First-principles data

Bi₂In₃Ba (C2/m), (110) surface plane, 10.6 Å film / HSE06 hybrid DFT / electron work function: 3.40 eV